Calculated properties

Crystal & Space group & Case & Theory & Remark & Result \\
\hline
CaCu5-type NdPt₅(101̄0) slab & - & terminated by a half-occupied layer of NdPt, with Pt beneath & r2SCAN meta-GGA & - & outer atoms move out from slab middle (Pt) -0.09 Å; outer atoms move out from slab middle (Nd) -0.40 Å \\
Sr₃CaIr₂O₉(100) slab & P2₁/c & terminated by a half-occupied layer of Ca, with O and Sr beneath & r2SCAN meta-GGA & - & work function 2.06 eV \\
Lu₃B₅O₁₂ & Pmna & C substitutional on O, site 4g at 0.25 0.66 0.25 & r2SCAN with HSE06 band edges & further charges may be stable & transition level above valence band (0/-1) 2.69 eV; transition level below conduction band (0/-1) 4.47 eV; transition level above valence band (-1/-2) 4.49 eV; transition level below conduction band (-1/-2) 2.68 eV \\
SrGa2Ge2O8 & P21/c & interstitial H, in the growth that favours it most & r2SCAN with HSE06 band edges & - & formation energy with Fermi level in mid gap 0.17 eV \\
zincblende gallium phosphide & - & diffusion of interstitial Pt, net charge 0 & HSE06 hybrid DFT & - & migration barrier (in all three dimensions) 0.76 eV \\
aragonite-type neodymium orthoborate(100) slab & - & BO₃-terminated, with Nd beneath, from the bulk band edges & r2SCAN meta-GGA & 4f levels left out & ionization energy 6.36 eV \\
monoclinic barium orthotitanate & - & O vacancy, site 4e at 0.33 0.24 0.81, in the growth that favours it most & r2SCAN with HSE06 band edges & further charges may be stable & formation energy with Fermi level at valence band top (charge +2) -6.71 eV; formation energy with Fermi level at valence band top (charge +1) -3.27 eV; formation energy with Fermi level at valence band top (charge 0) 0.65 eV; formation energy with Fermi level at valence band top (charge -1) 5.95 eV \\
cerussite (PbCO3) & Pnma & La on Pb's site, in the growth that favours it most & r2SCAN with HSE06 band edges & - & formation energy with Fermi level in mid gap -0.57 eV \\
ScNiSn(101̄0) slab & P6̄2m & Sc-terminated, with Ni beneath & r2SCAN meta-GGA & - & work function 3.74 eV \\
Sr₄Ti₃IrO₁₂(100) slab & P4/m & terminated by 2 O, with Sr₂Ti₂O₂ beneath, from the bulk band edges & r2SCAN meta-GGA & - & electron affinity 5.03 eV \\
Rb₂Li₂SiO₄ & P1̄ & Li-on-Si antisite & HSE06 hybrid DFT & - & transition level above valence band (0/-1) 1.63 eV; transition level below conduction band (0/-1) 4.10 eV; transition level above valence band (-1/-2) 3.62 eV; transition level below conduction band (-1/-2) 2.10 eV; transition level above valence band (-2/-3) 4.00 eV; transition level below conduction band (-2/-3) 1.73 eV \\
BaSr2O3 & Immm & N on O's site, site 4j at 0.5 0 0.18, in the growth that favours it most & r2SCAN with HSE06 band edges & - & formation energy with Fermi level in mid gap 1.25 eV \\
BaZnMo₂O₈(101̄2) slab & P3̄m1 & terminated by a half-occupied layer of O, with a half-occupied layer of O and MoO₂ beneath & r2SCAN meta-GGA & - & filled surface states above valence top 0.40 eV; empty surface states below conduction bottom 0.21 eV; tensile surface stress averaged over directions 1.0 N/m \\
RbLaW₂O₈ (rubidium lanthanum tungstate) & C2/m & La vacancy, in the growth that favours it most & r2SCAN with HSE06 band edges & further charges may be stable & formation energy with Fermi level in mid gap 2.88 eV \\
Ni₁₋ₓPdₓ (x = 0.508) & Fm3̄m & chemically disordered alloy & r2SCAN meta-GGA & - & volume 13.1 Å³/atom \\
Bi₃SbTe₆(0001) slab & R3̄m & terminated by 4 Te, with Bi₃Sb beneath, from the bulk band edges & r2SCAN+rVV10 & - & electron affinity 4.47 eV \\
Sr₃BiN & Pm3̄m & La substitutional on Sr, in the growth that favours it most & r2SCAN+rVV10 with HSE06 band edges & - & formation energy with Fermi level at valence band top (charge +1) -0.82 eV; formation energy with Fermi level at valence band top (charge 0) 0.10 eV \\
TaₓZr₁₋ₓIr₃ (x = 0.5) & Pm3̄m & chemically disordered alloy & r2SCAN meta-GGA & - & mixing energy -10.7 meV/atom; interaction parameter -0.172 eV per shared site; density 19.55 g/cm³; volume above Vegard's law 0.0 % \\
InTa0.9Nb0.1O4 & P2/c & random alloy & HSE06 hybrid DFT & - & gaps to the conduction edge at other points (near k = (0.23, 0, −0.4)) 5.30 eV; gaps to the conduction edge at other points (zone-boundary point k = (0, 0.5, 0)) 5.40 eV; gaps to the conduction edge at other points (near k = (0.04, 0.5, −0.13)) 5.43 eV; gaps to the conduction edge at other points (near k = (0.27, 0.5, −0.36)) 5.44 eV \\
KAgHfTe₂Se & P2₁/m & Ba substitutional on K, in the growth that favours it most & r2SCAN+rVV10 with HSE06 band edges & - & formation energy with Fermi level in mid gap 0.46 eV \\
Ga₂TeSe₂ & I4₁md & (Ga_Te + Te_Ga) defect complex, charge: 0 & r2SCAN+rVV10 & - & energy to exchange two nearby atoms 4.27 eV \\
Mg₂CdSe₃ & Cc & Mg vacancy, site 4a at 0 0.08 0 & r2SCAN+rVV10 with HSE06 band edges & - & zero phonon line (electron capture at charge -1) 1.10 eV; relaxation energy (electron capture at charge -1) 0.57 eV; mean phonon energy (electron capture at charge -1) 24 meV; lower bound on the Huang Rhys factor (electron capture at charge -1) 24.0; classical barrier to nonradiative capture (electron capture at charge -1) 0.13 eV; emission peak if radiative (electron capture at charge -1) 0.54 eV \\
Hf₂ON₂(101) slab & I4/mmm & N-terminated, with Hf beneath, from the bulk band edges & HSE06 hybrid DFT & - & ionization energy 5.64 eV \\
NbNiB₂(100) slab & Pnma & terminated by a half-occupied layer of Ni, with Nb beneath & r2SCAN meta-GGA & - & tensile surface stress averaged over directions 2.8 N/m \\